First-principles data

With r2SCAN+SOC, we obtain for BaPdCuSb2 (100) [P4/nmm, No. 129] (d_slab = 7.0 Å) a surface energy σ of 0.73 J m⁻².
Calculations on Ag3Al (100) [C2/m, No. 12] (d_slab = 10.0 Å) with r2SCAN+SOC (remark: doubtful: it includes the strain energy of another functional's geometry) yield a surface energy σ of 1.11 J m⁻².
With HSE, we obtain for the (010) surface of Al2Si2O7 [P21/c] (4.7 Å film) a surface energy σ of 0.87 J m⁻².
Calculations on ScZr5N6 (010) [C2/m, No. 12] (d_slab = 9.6 Å) with r²SCAN yield a surface energy σ of 2.95 J m⁻².
Calculations on Cs2Cu2SSe (010) [Amm2, No. 38] (d_slab = 5.4 Å) with GGA-PBEsol yield a surface energy σ of 0.20 J m⁻².
Calculations on NbPd8 (100) [I4/mmm, No. 139] (d_slab = 8.2 Å) with SevenNet-l3i5 (machine-learned potential) yield a surface energy σ of 1.45 J m⁻².
With r²SCAN, we obtain for RuCoCu2Al5 (010) [Imm2, No. 44] (d_slab = 12.3 Å) (remark: doubtful: it includes the strain energy of another functional's geometry) a surface energy σ of 1.44 J m⁻².
With r²SCAN, we obtain for HfCoSi (100) [I4/mmm, No. 139] (d_slab = 9.2 Å) a surface energy σ of 2.64 J m⁻².
With LDA, we obtain for scandium monoselenide (11-20) [P6_3/mmc, No. 194] (d_slab = 3.7 Å) (remark: doubtful: it includes the strain energy of another functional's geometry) a surface energy σ of 0.81 J m⁻².
With HSE, we obtain for the (10-10) surface of FeNi2 [P-62m] (5.9 Å film) (remark: doubtful: it includes the strain energy of another functional's geometry) a surface energy σ of 1.96 J m⁻².
Calculations on beta-Mn-type Mo3Al2C (001) (d_slab = 5.1 Å) with HSE (remark: doubtful: it includes the strain energy of another functional's geometry) yield a surface energy σ of 2.68 J m⁻².
Calculations on U2Ir2Sn (100) [P4/mbm, No. 127] (d_slab = 7.6 Å) with rVV10 yield a surface energy σ of 1.82 J m⁻².
With HSE, we obtain for EuPtGe3 (100) [I4mm, No. 107] (d_slab = 8.9 Å) (remark: doubtful: it includes the strain energy of another functional's geometry) a surface energy σ of 0.81 J m⁻².
With r²SCAN, we obtain for RbMgSb (100) [P4/nmm, No. 129] (d_slab = 7.3 Å) a surface energy σ of 0.46 J m⁻².
With GGA-PBEsol, we obtain for the (10-10) surface of Y3AuAl3Ge2 [P-62m] (12.1 Å film) a surface energy σ of 1.14 J m⁻².
Calculations on LiVSi2O6 (001) [C2/c, No. 15] (d_slab = 9.9 Å) with CHGNet 0.3.0 (machine-learned potential) yield a surface energy σ of 0.80 J m⁻².